Relaxed structures from a DFT study of HCHO adsorbed on Mo(110) precovered with 12.5 CO per nm²

They can include metastable forms and reference structures, such as a clean host or a free molecule. Learned potentials proposed many of the starting structures, and made any amorphous part.

A slab (C15H2Mo64O15), relaxed in rev-vdW-DF2 with the first 32 atoms held:
96
Lattice="10.9074 0 0 -3.6358 10.2836 0 0 0 27.5" pbc="T T F"
Mo 0 0 6
Mo 2.727 0 6
Mo 5.454 0 6
Mo 8.181 0 6
Mo -0.909 2.571 6
Mo 1.818 2.571 6
Mo 4.545 2.571 6
Mo 7.272 2.571 6
Mo -1.818 5.142 6
Mo 0.909 5.142 6
Mo 3.636 5.142 6
Mo 6.363 5.142 6
Mo -2.727 7.713 6
Mo 0 7.713 6
Mo 2.727 7.713 6
Mo 5.454 7.713 6
Mo 0.909 1.285 8.226
Mo 3.636 1.285 8.226
Mo 6.363 1.285 8.226
Mo 9.089 1.285 8.226
Mo 0 3.856 8.226
Mo 2.727 3.856 8.226
Mo 5.454 3.856 8.226
Mo 8.181 3.856 8.226
Mo -0.909 6.427 8.226
Mo 1.818 6.427 8.226
Mo 4.545 6.427 8.226
Mo 7.272 6.427 8.226
Mo -1.818 8.998 8.226
Mo 0.909 8.998 8.226
Mo 3.636 8.998 8.226
Mo 6.363 8.998 8.226
Mo 5.44 0.018 10.437
Mo 10.893 0.019 10.438
Mo 0.014 7.694 10.437
Mo 5.468 7.695 10.436
Mo -0.898 2.562 10.458
Mo 1.816 2.587 10.473
Mo 4.555 2.561 10.456
Mo 7.271 2.587 10.473
Mo 3.637 5.125 10.473
Mo 9.091 5.125 10.474
Mo 0.898 5.151 10.457
Mo 6.352 5.151 10.455
Mo -2.711 7.729 10.453
Mo 2.743 7.728 10.454
Mo -0.925 10.268 10.454
Mo 4.529 10.269 10.454
Mo 2.727 3.856 12.632
Mo 8.18 3.856 12.632
Mo -1.818 8.998 12.611
Mo 0.909 8.998 12.622
Mo 3.635 8.998 12.613
Mo 6.362 8.999 12.622
Mo 0.916 1.258 12.708
Mo 3.649 1.321 12.68
Mo 6.37 1.257 12.71
Mo 9.101 1.321 12.681
Mo 1.805 6.393 12.681
Mo 7.26 6.393 12.676
Mo -0.916 6.455 12.709
Mo 4.537 6.454 12.71
Mo 0.001 3.856 12.779
Mo 5.456 3.856 12.772
C 1.569 0.444 14.447
C 7.02 0.445 14.45
C 1.118 3.218 14.402
C 6.565 3.221 14.4
C -1.123 4.496 14.399
C 4.321 4.506 14.38
C -1.581 7.265 14.445
C 3.878 7.268 14.443
C 9.627 1.548 14.642
C 4.173 1.556 14.639
C 1.269 6.17 14.638
C 6.712 6.17 14.625
C 0.9 9.003 14.678
C 6.356 9 14.678
O 1.448 3.121 15.521
O 6.885 3.128 15.523
O -1.454 4.593 15.518
O 4.004 4.598 15.507
O 1.75 0.156 15.562
O 7.2 0.158 15.566
O 3.698 7.549 15.562
O -1.766 7.552 15.56
O 4.321 1.68 15.778
O 9.777 1.667 15.781
O 1.122 6.052 15.778
O 6.557 6.053 15.766
O 0.898 9.004 15.828
O 6.352 8.997 15.828
H 5.221 4.417 17.922
H 4.322 6.086 17.899
C 5.092 5.43 18.376
O 5.746 5.795 19.319

A slab (C15H2Mo64O15), relaxed in rev-vdW-DF2 with the first 32 atoms held:
96
Lattice="10.9074 0 0 -3.6358 10.2836 0 0 0 27.5" pbc="T T F"
Mo 0 0 6
Mo 2.727 0 6
Mo 5.454 0 6
Mo 8.181 0 6
Mo -0.909 2.571 6
Mo 1.818 2.571 6
Mo 4.545 2.571 6
Mo 7.272 2.571 6
Mo -1.818 5.142 6
Mo 0.909 5.142 6
Mo 3.636 5.142 6
Mo 6.363 5.142 6
Mo -2.727 7.713 6
Mo 0 7.713 6
Mo 2.727 7.713 6
Mo 5.454 7.713 6
Mo 0.909 1.285 8.226
Mo 3.636 1.285 8.226
Mo 6.363 1.285 8.226
Mo 9.089 1.285 8.226
Mo 0 3.856 8.226
Mo 2.727 3.856 8.226
Mo 5.454 3.856 8.226
Mo 8.181 3.856 8.226
Mo -0.909 6.427 8.226
Mo 1.818 6.427 8.226
Mo 4.545 6.427 8.226
Mo 7.272 6.427 8.226
Mo -1.818 8.998 8.226
Mo 0.909 8.998 8.226
Mo 3.636 8.998 8.226
Mo 6.363 8.998 8.226
Mo 7.264 2.567 10.434
Mo 9.994 2.556 10.435
Mo 3.631 5.145 10.447
Mo 6.363 5.142 10.447
Mo 9.087 5.142 10.442
Mo 0.001 7.712 10.449
Mo 1.837 10.263 10.427
Mo 4.546 10.272 10.444
Mo 7.267 10.28 10.444
Mo 2.725 0.017 10.475
Mo 1.81 2.581 10.46
Mo 4.522 2.563 10.467
Mo 0.92 5.141 10.457
Mo -2.721 7.712 10.45
Mo 2.735 7.704 10.452
Mo 5.463 7.713 10.452
Mo 3.682 1.272 12.593
Mo -0.026 3.905 12.648
Mo 0.88 1.323 12.749
Mo 6.361 1.301 12.66
Mo 9.076 1.305 12.683
Mo 5.448 3.879 12.677
Mo 8.188 3.874 12.671
Mo -0.895 6.439 12.694
Mo 1.828 6.412 12.698
Mo 4.531 6.413 12.7
Mo 7.282 6.437 12.683
Mo -1.826 9.012 12.687
Mo 0.914 9.007 12.674
Mo 3.633 9.003 12.684
Mo 6.351 8.999 12.695
Mo 2.697 3.821 12.784
O 2.412 2.053 14.056
C 5.406 1.916 14.344
C -0.217 1.791 14.418
C 8.123 1.815 14.42
C 0.053 9.596 14.417
C 2.763 9.565 14.437
C -0.392 4.511 14.545
C 7.692 4.504 14.537
C 4.931 4.625 14.49
C 1.134 6.89 14.549
C -1.608 7.03 14.5
C 3.783 7.006 14.492
C 6.569 7.032 14.49
C 5.503 9.518 14.468
C -2.652 9.575 14.453
C 2.455 3.213 14.881
H 1.527 3.357 15.431
O 5.115 1.973 15.477
H 3.335 3.189 15.523
O -0.117 9.842 15.543
O -0.287 1.889 15.582
O 7.922 1.897 15.566
O 4.868 4.747 15.646
O 6.432 7.143 15.637
O -1.741 7.151 15.647
O 3.674 7.155 15.639
O 5.342 9.64 15.613
O -2.807 9.697 15.6
O 2.603 9.706 15.581
O -0.457 4.633 15.697
O 7.612 4.632 15.686
O 0.989 7.04 15.689

A slab (C15H2Mo64O15), relaxed in rev-vdW-DF2 with the first 32 atoms held:
96
Lattice="10.9074 0 0 -3.6358 10.2836 0 0 0 27.5" pbc="T T F"
Mo 0 0 6
Mo 2.727 0 6
Mo 5.454 0 6
Mo 8.181 0 6
Mo -0.909 2.571 6
Mo 1.818 2.571 6
Mo 4.545 2.571 6
Mo 7.272 2.571 6
Mo -1.818 5.142 6
Mo 0.909 5.142 6
Mo 3.636 5.142 6
Mo 6.363 5.142 6
Mo -2.727 7.713 6
Mo 0 7.713 6
Mo 2.727 7.713 6
Mo 5.454 7.713 6
Mo 0.909 1.285 8.226
Mo 3.636 1.285 8.226
Mo 6.363 1.285 8.226
Mo 9.089 1.285 8.226
Mo 0 3.856 8.226
Mo 2.727 3.856 8.226
Mo 5.454 3.856 8.226
Mo 8.181 3.856 8.226
Mo -0.909 6.427 8.226
Mo 1.818 6.427 8.226
Mo 4.545 6.427 8.226
Mo 7.272 6.427 8.226
Mo -1.818 8.998 8.226
Mo 0.909 8.998 8.226
Mo 3.636 8.998 8.226
Mo 6.363 8.998 8.226
Mo 2.721 0.002 10.442
Mo 8.178 0.017 10.423
Mo 1.815 2.564 10.442
Mo 7.262 2.584 10.445
Mo 5.453 7.706 10.437
Mo -3.636 10.282 10.443
Mo -0.912 2.58 10.453
Mo 4.537 2.571 10.452
Mo 0.915 5.135 10.45
Mo 3.639 5.144 10.461
Mo 9.08 5.15 10.45
Mo 6.345 5.151 10.464
Mo -2.727 7.71 10.451
Mo 0.017 7.727 10.475
Mo 2.736 7.718 10.475
Mo 1.794 10.281 10.454
Mo 3.692 9.03 12.553
Mo 0.922 1.268 12.681
Mo 3.659 1.282 12.7
Mo 6.374 1.29 12.68
Mo 9.084 1.281 12.684
Mo -0.012 3.817 12.69
Mo 2.747 3.863 12.717
Mo 5.46 3.883 12.693
Mo 8.16 3.856 12.688
Mo -0.92 6.388 12.677
Mo 1.825 6.424 12.686
Mo 7.245 6.447 12.694
Mo -1.802 8.979 12.68
Mo 0.913 8.972 12.653
Mo 6.356 9.012 12.674
Mo 4.519 6.505 12.762
O 1.777 7.845 14.249
C 4.514 0.463 14.365
C 1.693 0.567 14.435
C 3.51 2.906 14.425
C 2.586 5.103 14.4
C -0.196 5.72 14.45
C 3.179 7.846 14.418
C 9.871 0.718 14.466
C 7.204 0.844 14.466
C 0.674 3.093 14.469
C 8.904 3.307 14.495
C 6.192 3.408 14.527
C 8.005 5.906 14.497
C -1.072 8.3 14.451
C 6.898 8.429 14.542
C 5.284 6.013 14.573
H 3.544 8.901 14.614
H 3.444 7.317 15.341
O 4.68 0.17 15.485
O 1.867 0.456 15.581
O 10.034 0.644 15.616
O 7.354 0.668 15.609
O 3.632 2.799 15.582
O 0.835 2.976 15.614
O 9.04 3.194 15.643
O 2.617 5.288 15.555
O -0.015 5.614 15.592
O 8.158 5.8 15.645
O -0.841 8.188 15.584
O 6.325 3.298 15.675
O 5.403 5.929 15.725
O 7.027 8.308 15.689

A slab (C15H2Mo64O15), relaxed in rev-vdW-DF2 with the first 32 atoms held:
96
Lattice="10.9074 0 0 -3.6358 10.2836 0 0 0 27.5" pbc="T T F"
Mo 0 0 6
Mo 2.727 0 6
Mo 5.454 0 6
Mo 8.181 0 6
Mo -0.909 2.571 6
Mo 1.818 2.571 6
Mo 4.545 2.571 6
Mo 7.272 2.571 6
Mo -1.818 5.142 6
Mo 0.909 5.142 6
Mo 3.636 5.142 6
Mo 6.363 5.142 6
Mo -2.727 7.713 6
Mo 0 7.713 6
Mo 2.727 7.713 6
Mo 5.454 7.713 6
Mo 0.909 1.285 8.226
Mo 3.636 1.285 8.226
Mo 6.363 1.285 8.226
Mo 9.089 1.285 8.226
Mo 0 3.856 8.226
Mo 2.727 3.856 8.226
Mo 5.454 3.856 8.226
Mo 8.181 3.856 8.226
Mo -0.909 6.427 8.226
Mo 1.818 6.427 8.226
Mo 4.545 6.427 8.226
Mo 7.272 6.427 8.226
Mo -1.818 8.998 8.226
Mo 0.909 8.998 8.226
Mo 3.636 8.998 8.226
Mo 6.363 8.998 8.226
Mo 5.44 0.019 10.438
Mo 10.893 0.019 10.435
Mo 0.014 7.694 10.437
Mo 5.467 7.694 10.437
Mo -0.899 2.562 10.457
Mo 1.817 2.588 10.473
Mo 4.556 2.562 10.458
Mo 7.27 2.588 10.474
Mo 3.637 5.125 10.474
Mo 9.091 5.125 10.474
Mo 0.898 5.151 10.457
Mo 6.352 5.151 10.458
Mo -2.711 7.728 10.453
Mo 2.742 7.728 10.454
Mo -0.924 10.269 10.453
Mo 4.529 10.269 10.454
Mo 2.727 3.857 12.632
Mo 8.181 3.857 12.632
Mo -1.818 8.998 12.61
Mo 0.91 8.998 12.623
Mo 3.636 8.998 12.612
Mo 6.362 8.999 12.619
Mo 0.916 1.259 12.704
Mo 3.648 1.32 12.681
Mo 6.37 1.258 12.71
Mo 9.101 1.321 12.68
Mo 1.806 6.393 12.68
Mo 7.26 6.392 12.68
Mo -0.916 6.455 12.709
Mo 4.538 6.456 12.709
Mo 0 3.857 12.779
Mo 5.454 3.856 12.778
C 1.581 0.443 14.429
C 7.03 0.445 14.446
C 1.121 3.215 14.399
C 6.574 3.215 14.399
C -1.118 4.495 14.402
C 4.334 4.497 14.4
C -1.572 7.267 14.444
C 3.886 7.27 14.448
C 4.18 1.547 14.641
C 9.645 1.538 14.635
C 1.277 6.167 14.641
C 6.73 6.164 14.638
C 0.906 9 14.681
C 6.373 8.994 14.67
O 1.761 0.153 15.547
O 1.448 3.114 15.519
O 6.904 3.119 15.519
O -1.447 4.591 15.521
O 4.005 4.594 15.519
O 7.215 0.158 15.561
O -1.753 7.553 15.562
O 3.706 7.558 15.563
O 9.802 1.649 15.775
O 4.329 1.665 15.78
O 1.126 6.049 15.78
O 6.581 6.049 15.778
O 0.903 8.999 15.83
O 6.381 8.996 15.822
H -2.775 8.574 18.064
H 0.529 0.153 18.202
C -2.409 9.582 18.377
O -1.321 9.739 18.873
